{"compound": "diamond cubic Si", "space_group": "Fd3̄m, No. 227", "system": "O interstitial defect paired with a C interstitial defect, q = 0, point group Cs", "method": "PBEsol at r2SCAN's lattice", "average distance between the defect C and its 3 neighbouring Si atoms in a supercell of 64 lattice sites sampled at a single k-point [angstrom]": 1.783, "average distance between the defect O and its 2 neighbouring Si atoms in a supercell of 64 lattice sites sampled at a single k-point [angstrom]": 1.769}